{"compound": "Hf3SiO8", "space_group": "Pmm2", "method": "PBEsol", "theoretical band gap [eV]": 2.70}
{"compound": "As1 Cs2 Se1 Y1", "space_group": "P-6m2", "method": "PBEsol0", "theoretical band gap [eV]": 0.89}